We ran transition-state theory on rev-vdW-DF2//r2SCAN+rVV10 on the reaction [C2F3O2]* + Ru(tmm)(CO)3 → [C2F3O2]Ru(tmm)(CO)2* + CO (Ru(tmm)(CO)3 = tricarbonyl(trimethylenemethane)ruthenium) at a full inhibitor layer of CF3COOH (bound by CF3COOH + OH* → C2O2F3* + H2O; 3.4 per nm²), less one molecule per cell, on amorphous SiO2 film surface with an areal OH density of 4.1/nm² (1.45 nm² surface unit cell, gas-phase pressure of 10 Pa) (remark: not checked against measurements; an unconfirmed saddle; one patch of a glass that a learned potential made; the slab has a lower form; with estimated vibrations) and found that its log10(net TOF / s⁻¹) at 150 °C, without competing reactions is -17.7, its log10(net TOF / s⁻¹) at 250 °C, without competing reactions is -14.7 and its log10(net TOF / s⁻¹) at 350 °C, without competing reactions is -12.6.

We ran transition-state theory on ωB97M-V//r2SCAN+rVV10 on the reaction benzaldehyde → C7H6O* (in which the surface's Si-N bond parts) on a-Si3N4 with 4.3 NH2/nm² and 4.3 NH/nm² (1.16 nm² surface unit cell, gas-phase pressure of 10 Pa) (remark: r2SCAN+rVV10 missed its lab check on sticking probabilities; its edge-sharing tetrahedra may be unusually reactive; one patch of a glass that a learned potential made; the product can fall back, so it assumes a further step that takes 1 s; the slab has a lower form) and found that its log10(net TOF / s⁻¹) at 150 °C, without competing reactions is -7.4, its log10(net TOF / s⁻¹) at 250 °C, without competing reactions is -6.4, its log10(net TOF / s⁻¹) at 350 °C, without competing reactions is -5.7 and its log10(net TOF / s⁻¹) at 450 °C, without competing reactions is -6.2.

We ran transition-state theory on r2SCAN+rVV10 on the reaction Hacac → acac* + H* (by O-H scission; Hacac = acetylacetone (enol)) on clean ruthenium (0001) surface (1.01 nm² surface unit cell, gas-phase pressure of 10 Pa) (remark: this method missed its lab check on sticking probabilities; assumes that the H is carried off; with estimated vibrations) and found that its log10(net TOF / s⁻¹) at 150 °C, without competing reactions is 1.5, its log10(net TOF / s⁻¹) at 250 °C, without competing reactions is 3.6, its log10(net TOF / s⁻¹) at 350 °C, without competing reactions is 4.3 and its log10(net TOF / s⁻¹) at 450 °C, without competing reactions is 4.3.

We ran transition-state theory on rev-vdW-DF2//r2SCAN+rVV10 on the reaction [C2H3O2]* + MoCp2H2 → H* + [C2H3O2]MoH(C5H5)2* (MoCp2H2 = bis(cyclopentadienyl)dihydridomolybdenum) at a full inhibitor layer of acetic acid (bound by AcOH → C2H3O2* + ½ H2; 7.4 per nm²), less one molecule per cell, on clean tungsten (110) surface (1.48 nm² surface unit cell, gas-phase pressure of 10 Pa) (remark: not checked against measurements; from a constrained structure, not a true saddle; the final products' energy is unknown; with estimated vibrations) and found that its log10(net TOF / s⁻¹) at 150 °C, without competing reactions is -89.7, its log10(net TOF / s⁻¹) at 250 °C, without competing reactions is -72.7 and its log10(net TOF / s⁻¹) at 350 °C, without competing reactions is -61.2.